Calculated properties

Calculations on sodium lutetium fluoride (NaLuF4) [P3] with r²SCAN yield a ρ of 6.56 g/cm^3, an E_compound − E_competing phases of -41 meV atom⁻¹ and a cohesive energy (E_coh) of 5.44 eV atom⁻¹.

When AgAuS (petrovskaite) is measured, the density is 9.44 g/cm³ (X-ray density). With r2SCAN+rVV10, we obtain for AgAuS (silver gold sulfide) [Cmcm] a ρ of 9.23 g/cm^3 and a cohesive energy (E_coh) of 3.45 eV atom⁻¹.

With r2SCAN+U, we obtain for Ba2Ni3O8 (barium nickel oxide) [R-3m] a ρ of 5.57 g/cm^3 and an E_compound − E_competing phases of 266 meV atom⁻¹.

Calculations on K2CuSb (potassium copper antimonide) [Cmcm] with PBE yield a ρ of 3.27 g/cm^3, an E_compound − E_competing phases of 1 meV atom⁻¹ and a cohesive energy (E_coh) of 2.31 eV atom⁻¹.

Experimentally, TlI (Pm-3m) has a density of 7.45 g/cm³ (cubic, calculated from crystal structure) and a cohesive energy of 98.9 kcal/mol (CsCl type). Calculations on CsCl-type TlI [Pm-3m] with PBE yield a ρ of 6.99 g/cm^3 and a cohesive energy (E_coh) of 2.29 eV atom⁻¹.

Calculations on YCo4B (yttrium cobalt boride) [P6/mmm] (nonmagnetic calculation) with r²SCAN yield a ρ of 7.86 g/cm^3, a cohesive energy (E_coh) of 4.94 eV atom⁻¹ and a density of states at the Fermi energy of 1.083 per eV per atom.

Calculations on Na2Cu2Si4O11 [P-1] with PBE yield a ρ of 2.79 g/cm^3, an E_compound − E_competing phases of 36 meV atom⁻¹ and a cohesive energy (E_coh) of 5.40 eV atom⁻¹.

Calculations on CsSrCrF5 (cesium strontium chromium fluoride) [I4/mmm] with r2SCAN+U+rVV10 yield a ρ of 4.60 g/cm^3 and an E_compound − E_competing phases of 169 meV atom⁻¹.

With r2SCAN+rVV10, we obtain for FeAlBr6 (iron aluminum bromide) [R3] a ρ of 4.32 g/cm^3, an E_compound − E_competing phases of -1 meV atom⁻¹ and a cohesive energy (E_coh) of 3.16 eV atom⁻¹.

Calculations on Ac2Pt2Bi intermetallic [P4/mbm] with PBE yield a ρ of 12.50 g/cm^3, an E_compound − E_competing phases of -15 meV atom⁻¹, a cohesive energy (E_coh) of 5.23 eV atom⁻¹ and a density of states at the Fermi energy of 0.62 per eV per atom.

Calculations on rubidium lead trichloride (RbPbCl3) [Pnma] with r2SCAN+rVV10 yield a ρ of 4.46 g/cm^3, an E_compound − E_competing phases of 41 meV atom⁻¹ and a cohesive energy (E_coh) of 3.35 eV atom⁻¹.

With r²SCAN, we obtain for Hf2Ni2Al [P4/mbm] a ρ of 10.54 g/cm^3, an E_compound − E_competing phases of 17 meV atom⁻¹, a cohesive energy (E_coh) of 5.71 eV atom⁻¹ and a density of states at the Fermi energy of 0.58 per eV per atom.

With r²SCAN, we obtain for Cs3Cr3Bi7As2 [Cm] a ρ of 6.50 g/cm^3, an E_compound − E_competing phases of 163 meV atom⁻¹, a cohesive energy (E_coh) of 2.44 eV atom⁻¹ and a density of states at the Fermi energy of 0.52 per eV per atom.

Calculations on Ca2IrAu intermetallic [P4/mmm] with r²SCAN yield a ρ of 9.11 g/cm^3, a cohesive energy (E_coh) of 4.21 eV atom⁻¹ and a density of states at the Fermi energy of 0.254 per eV per atom.

Calculations on NiMnS2 (nickel manganese sulfide) [R-3m] with r²SCAN yield a ρ of 4.55 g/cm^3 and a cohesive energy (E_coh) of 4.09 eV atom⁻¹.

With r2SCAN+U, we obtain for La2MgVO6 (lanthanum magnesium vanadium oxide) [R-3] a ρ of 6.26 g/cm^3 and an E_compound − E_competing phases of -25 meV atom⁻¹.

With r²SCAN, we obtain for HfHg intermetallic [P4/nmm] a ρ of 14.69 g/cm^3, an E_compound − E_competing phases of 42 meV atom⁻¹, a cohesive energy (E_coh) of 3.50 eV atom⁻¹ and a density of states at the Fermi energy of 0.69 per eV per atom.

With PBE, we obtain for Sr2Mn2NiSb4 (strontium manganese nickel antimonide) [P4mm] a ρ of 6.15 g/cm^3, an E_compound − E_competing phases of 40 meV atom⁻¹, a cohesive energy (E_coh) of 3.42 eV atom⁻¹ and a density of states at the Fermi energy of 0.53 per eV per atom.

Experiment gives GeF2 (P212121) a cohesive energy of 4.19 eV per atom (heats of formation). Experiment gives GeF2 (orthorhombic, P212121) a density of 3.64 g/cm³ (298 K). Calculations on GeF2 [P213] with r2SCAN+rVV10 yield a ρ of 3.70 g/cm^3, an E_compound − E_competing phases of 178 meV atom⁻¹ and a cohesive energy (E_coh) of 3.99 eV atom⁻¹.

Calculations on Mn2CoGa [R-3m] with r²SCAN yield a ρ of 7.62 g/cm^3, a cohesive energy (E_coh) of 3.66 eV atom⁻¹ and a density of states at the Fermi energy of 0.52 per eV per atom.

With r²SCAN, we obtain for Hf5Sn3C [P63/mcm] a ρ of 11.99 g/cm^3, an E_compound − E_competing phases of -4 meV atom⁻¹, a cohesive energy (E_coh) of 6.11 eV atom⁻¹ and a density of states at the Fermi energy of 0.57 per eV per atom.

Calculations on RbCr(SO4)2 [C2/m] with r²SCAN yield a ρ of 3.00 g/cm^3 and a cohesive energy (E_coh) of 4.56 eV atom⁻¹.

Calculations on LiMn2SnS6 (lithium manganese tin sulfide) [P-31m] with r²SCAN yield a ρ of 3.58 g/cm^3, a cohesive energy (E_coh) of 3.69 eV atom⁻¹ and a density of states at the Fermi energy of 0.388 per eV per atom.

Calculations on LiMn2As2 (lithium manganese arsenide) [Immm] with r²SCAN yield a ρ of 4.15 g/cm^3, a cohesive energy (E_coh) of 3.23 eV atom⁻¹ and a density of states at the Fermi energy of 0.194 per eV per atom.